DFT results

According to r²SCAN, a neutral W vacancy (site 1 of 2) in TiW2NbO8 in Pmmm (36-atom cell) has a mean outward shift of the defect site's first shell of neighbours of 0.158 Å and a largest shift of a host atom of 0.196 Å.
At the r²SCAN level, a neutral vacant Sb site (Va_{Sb}) (site 3 of 3) in In6P2AsSb3 in Pmm2, no. 25 (24-atom cell) shows a mean outward shift of the defect site's first shell of neighbours of -0.226 Å and a largest shift of a host atom of 1.205 Å.
At the r²SCAN level, a neutral Pt antisite on the Pd site (Pt_{Pd}) (site 2 of 2) in Ba8Pt2Pd3 in C2/m, no. 12 (26-atom cell) shows a mean outward shift of the defect site's first shell of neighbours of -0.033 Å and a largest shift of a host atom of 0.035 Å.
At the r²SCAN level, a neutral In antisite on the Si site (In_{Si}) in Cu2In2SiS6 in Cc, no. 9 (44-atom cell) shows a mean outward shift of the defect site's first shell of neighbours of 0.215 Å and a largest shift of a host atom of 1.042 Å.
At the r²SCAN level, a neutral vacant Zn site (Va_{Zn}) (site 1 of 2) in MnNiZn6 in P4/mmm, no. 123 (32-atom cell) shows a mean outward shift of the defect site's first shell of neighbours of -0.031 Å and a largest shift of a host atom of 0.077 Å.
At the r²SCAN level, a neutral vacant C site (Va_{C}) (next to 6 Ti) in Ti3CrC4 in R-3m, no. 166 (32-atom cell) shows a mean outward shift of the defect site's first shell of neighbours of 0.083 Å and a largest shift of a host atom of 0.094 Å.
According to r²SCAN, a neutral vacant Sn site (Va_{Sn}) (next to 1 Ag and 6 Au) in Au5Ag3In6Sn2 in Pmm2, no. 25 (32-atom cell) has a mean outward shift of the defect site's first shell of neighbours of 0.051 Å and a largest shift of a host atom of 0.289 Å.
At the r²SCAN level, a neutral vacant Ge site (Va_{Ge}) (site 2 of 5) in Ge11Si in P31m, no. 157 (72-atom cell) shows a mean outward shift of the defect site's first shell of neighbours of -0.289 Å and a largest shift of a host atom of 0.306 Å.
According to r²SCAN, a neutral vacant Ta site (Va_{Ta}) (next to 3 C and 3 N) in Ta4WC2N3 in Cm, no. 8 (30-atom cell) has a mean outward shift of the defect site's first shell of neighbours of 0.105 Å and a largest shift of a host atom of 0.158 Å.
At the r²SCAN level, a neutral vacant Nb site (Va_{Nb}) in NbVP in P31m, no. 157 (27-atom cell) shows a mean outward shift of the defect site's first shell of neighbours of -0.033 Å and a largest shift of a host atom of 0.062 Å.
According to r²SCAN, a neutral vacant Ga site (Va_{Ga}) (6-fold site) in MgZnGa4O8 in R3m, no. 160 (56-atom cell) has a mean outward shift of the defect site's first shell of neighbours of 0.150 Å and a largest shift of a host atom of 0.171 Å.
At the r²SCAN level, a neutral vacant As site (Va_{As}) (3-fold site) in Ba2Cd2As3 in C2/m, no. 12 (42-atom cell) shows a mean outward shift of the defect site's first shell of neighbours of -0.170 Å and a largest shift of a host atom of 0.680 Å.